Crystal & Symmetry & Theory & Calculated onset above band gap [eV] & Onset of direct absorption at 10 per μm [eV] & Direct absorption at 589 nm [per μm] & Efficiency of an ideal solar cell 0.5 μm thick by direct absorption [%] \\
\hline
FrNaCdSe2 & I-4m2 & r2SCAN+rVV10 shifted to the HSE06 gap & 0.11 & 3.34 & 0.33 & 18.2 \\